Task: estimate the r²SCAN result for Hf2CoGe2 (space group P4/mbm, no. 127).
Answer: electronic DOS in a window of about ±0.2 eV centered on the Fermi energy 0.469 states/eV per atom

Q: What does r2SCAN+SOC give for a (1 1 0) slab of TiRuRhZn (space group P4mm, no. 99) (film 4.3 angstroms in thickness) (remark: doubtful)?
A: The electronic DOS in a window of about ±0.2 eV centered on the Fermi energy is 1.175 states/eV per atom.

Q: What does PBEsol give for a (1 0 0) slab of Ta4CS5 (space group C2/m, no. 12) (film 21.9 angstroms in thickness)?
A: The electronic DOS in a window of about ±0.2 eV centered on the Fermi energy is 0.236 states/eV per atom.

Q: What does r²SCAN give for a (1 1 0) slab of LaPt (space group Fm-3m, no. 225) (film 12.6 angstroms in thickness)?
A: The electronic DOS in a window of about ±0.2 eV centered on the Fermi energy is 0.551 states/eV per atom.

Q: What does r²SCAN give for a (11-20) slab of NbTi2C3 (space group P-3m1, no. 164) (film 9.2 angstroms in thickness)?
A: The electronic DOS in a window of about ±0.2 eV centered on the Fermi energy is 0.367 states/eV per atom.

Task: estimate the LDA result for a (0 1 0) slab of Zr2ZnAl (space group Amm2, no. 38) (film 6.7 angstroms in thickness).
Answer: electronic DOS in a window of about ±0.2 eV centered on the Fermi energy 1.017 states/eV per atom

Q: What does LDA give for a (1 0 0) slab of BaMgPt2Al (space group I-4m2, no. 119) (film 8.6 angstroms in thickness) (remark: doubtful)?
A: The electronic DOS in a window of about ±0.2 eV centered on the Fermi energy is 0.464 states/eV per atom.

Q: What does TM give for the (110) surface of CoFe (space group Pm-3m) (4.0 Å film)?
A: The electronic DOS in a window of about ±0.2 eV centered on the Fermi energy is 0.727 states/eV per atom, the spin polarization ratio near the Fermi energy is -59.90 % and the highest spin moment of any atom is 2.825 μ_B.

Q: What does PBEsol give for a (1 1 0) slab of W2Rh3Zn (space group P4/mmm, no. 123) (film 3.9 angstroms in thickness)?
A: The electronic DOS in a window of about ±0.2 eV centered on the Fermi energy is 1.063 states/eV per atom.

Q: What does HSE06 give for a (101) film of TaRu3Ge2 (≈11-Å-thick layer with the outermost Ru substituted by Pd, indices in the ordered crystal's lattice basis)?
A: The electronic DOS in a window of about ±0.2 eV centered on the Fermi energy is 0.336 states/eV per atom.

Task: estimate the r2SCAN+SOC result for a (1 0 0) slab of PdAuSn6Sb2 (space group C2, no. 5) (film 17.4 angstroms in thickness).
Answer: electronic DOS in a window of about ±0.2 eV centered on the Fermi energy 0.374 states/eV per atom

Q: What does PBEsol give for the (11-20) surface of Sc4SnC2Se (space group P-6m2) (6.8 Å film)?
A: The electronic DOS in a window of about ±0.2 eV centered on the Fermi energy is 0.255 states/eV per atom.

Task: estimate the mBEEF result for RhNi (space group I4_1/amd, no. 141) (remark: doubtful: a missing or small moment may come from starting with too little spin, or none).
Answer: electronic DOS in a window of about ±0.2 eV centered on the Fermi energy 1.429 states/eV per atom

Q: What does HSE06 give for a (10-10) film of TiPdIn (thickness of about 8 Å, with substitution of the outermost In by Zn)?
A: The electronic DOS in a window of about ±0.2 eV centered on the Fermi energy is 0.713 states/eV per atom.

Task: estimate the r²SCAN result for a (0 1 0) slab of ZrNbSi (space group Pnma, no. 62) (film 3.6 angstroms in thickness).
Answer: electronic DOS in a window of about ±0.2 eV centered on the Fermi energy 0.755 states/eV per atom

Q: What does vdW-DF2 give for IrPd2Sn4 (space group R-3m, no. 166)?
A: The electronic DOS in a window of about ±0.2 eV centered on the Fermi energy is 0.344 states/eV per atom.

Task: estimate the WC result for the (100) surface of CaAuIn (space group Pnma) (3.6 Å film) (remark: doubtful).
Answer: electronic DOS in a window of about ±0.2 eV centered on the Fermi energy 0.510 states/eV per atom

Q: What does SOGGA give for a (10-10) slab of Ti2Co3Si (space group P6_3/mmc, no. 194) (film 12.4 angstroms in thickness)?
A: The electronic DOS in a window of about ±0.2 eV centered on the Fermi energy is 1.075 states/eV per atom.

Task: estimate the HSE06 result for a (1 1 0) slab of AuAg5 (space group P4/mmm, no. 123) (film 8.2 angstroms in thickness) (remark: doubtful).
Answer: electronic DOS in a window of about ±0.2 eV centered on the Fermi energy 0.267 states/eV per atom

Task: estimate the SG4 result for the (010) surface of ZrCoSi (space group P21/m) (7.5 Å film).
Answer: electronic DOS in a window of about ±0.2 eV centered on the Fermi energy 0.832 states/eV per atom

Q: What does PBEsol give for a (10-11) slab of Ti2V2W3 (space group R-3m, no. 166) (film 3.7 angstroms in thickness)?
A: The electronic DOS in a window of about ±0.2 eV centered on the Fermi energy is 1.704 states/eV per atom.

Q: What does PBEsol give for a (1 0 0) slab of Pd6CuZn2 (space group Fmmm, no. 69) (film 8.0 angstroms in thickness) (remark: doubtful)?
A: The electronic DOS in a window of about ±0.2 eV centered on the Fermi energy is 0.718 states/eV per atom.

Task: estimate the PBEsol result for the (110) surface of MnFe2Ni (space group P4mm) (5.2 Å film) (remark: doubtful).
Answer: electronic DOS in a window of about ±0.2 eV centered on the Fermi energy 1.192 states/eV per atom and spin polarization ratio near the Fermi energy -38.30 %

Task: estimate the r2SCAN+D3(BJ) result for a sheet of Ta2CrS5Se (space group Cm, no. 8) (1L nanosheet).
Answer: electronic DOS in a window of about ±0.2 eV centered on the Fermi energy 0.365 states/eV per atom, spin polarization ratio near the Fermi energy -100 % and highest spin moment of any atom 2.259 μ_B